First-principles data

According to r2SCAN, YbBeSi in P63/mmc has a largest atom-resolved magnetic moment of 0.28 Bohr magnetons, a magnetization of 0.00 T, an abs((N_↑ − N_↓)/(N_↑ + N_↓)) at E_F of 84 % and a ferromagnetic stabilization energy relative to the lowest competing magnetic order of 7 meV per magnetic atom.
According to r2SCAN, PdBaH3 in #221 has a mass density of 6.54 g/cm3, an energy relative to the most stable decomposition products of 21 meV/atom, an atomization energy per atom of 3.17 eV/atom and a N(E_F) of 0.15 per eV per atom.
At the anisotropic Eliashberg theory in r2SCAN level, Li2PdH3 in Immm shows a superconducting transition temperature from anisotropic Eliashberg theory with the r2SCAN functional of 20.0 K.
According to r2SCAN+rVV10, BiLiSe2 in #166 has a V/N of 23.9 Å³ per atom.
At the r2SCAN+rVV10 level, ordered NaI0.6Br0.4 in #71 shows a magnetic moment of 0.00 Bohr magnetons per atom.
At the r2SCAN level, ZnAg2P2O7 in #136 shows a calculated Kane energy at the minimum direct band gap of 0.00 eV.
At the r2SCAN+rVV10, for the best-conducting or the mean polarisation level, SnZn3Cu2Pd2 in #166 shows a lowest plasmon energy for the electric field along the most conductive direction or averaged over directions of 13.09 eV.
At the r2SCAN+D4 level, ZnAs2 in #33 shows a magnetic moment of 0.00 Bohr magnetons per atom.
At the r2SCAN, from the optical spectrum level, Mo3Ti2S10 in #8 (wavelength: 633, thickness: 10) shows a Drude plasma frequency of 1.43 eV.
According to linear response in PBEsol, Tc2ReTi in #139 has an electron-phonon coupling constant λ of 0.91.
At the PBEsol level, Cs2Na3C2N7 in #42 shows a static k value of 9.6.
At the HSE06 level, Ta4KO9F3 in #198 shows a calculated E_g (direct) of 5.65 eV.
At the r2SCAN level, FePS in #14 (temperature: 300) shows a r2SCAN BTE mean free path Λ_50 at 50% thermal conductivity accumulation at room temperature of 70.1 nm.
According to r2SCAN, of the electrons alone, SiSeS in #24 has an optical refractive index of 2.302 and a n_max − n_min of 0.027.
According to phonons alone in PBEsol, at 300 K, In5RhLu in #123 has an electron λ_mfp(300 K) of 11.2 nm.
At the r2SCAN+D4 level, BiLiTe2 in #99 shows a magnetic moment of 0.00 Bohr magnetons per atom.